Calculated properties

PET-OMat-S (machine-learned potential) predicts that ZnBi2O6 (P4_2/mnm, no. 136) (+2% biaxial strain in the (001) plane) has a volume of 13.9 Å³ per atom.
HSE06@PBE predicts that Li2Ge2O5 (Ccc2) (on the lattice of Li2Si2O5) has a calculated band-gap energy of 5.50 eV.
PBEsol gives Fe4GeSi3 (R3, no. 146) an a-axis lattice constant of 6.277 Å, a c-axis length of 7.755 Å, a density of 7.158 g/cm³, a mean distance to the closest neighbouring atom of 2.283 Å, a minimum first-shell coordination distance d_min of Ge of 2.310 Å and a maximum distance from Ge to its first-shell neighbors of 2.773 Å.
PET-OMAD-S+D3(BJ) (machine-learned potential) predicts that AlOI (aluminum oxide iodide) (Pmmn, no. 59) has a bulk modulus K of 53 GPa.
HSEsol gives Yb2Ti2O7 (ytterbium dititanate) (Fd-3m, no. 227) (+4.5% biaxial strain in the (001) plane, other dimensions held) (remark: 4f levels left out) a calculated smallest valence-to-conduction band gap at the same k-point of 3.799 eV.
In experiments on unstrained TiO2 (anatase, I41/amd), the electron mass is 1 m_e (smallest effective mass, slightly oxygen-deficient). WC gives TiO2 (P42/nmc) (on the lattice of HfO2) an average electron effective mass of 0.70 mₑ.
PBEsol predicts that WMo4 (Fmmm, no. 69) has a maximum distance from W to its first-shell neighbors of 2.723 Å.
PBE predicts that Ga4Al4N7As (Pm, no. 6) has an average DOS within approximately ±0.4 eV of the Fermi level of 0.053 states/eV per atom.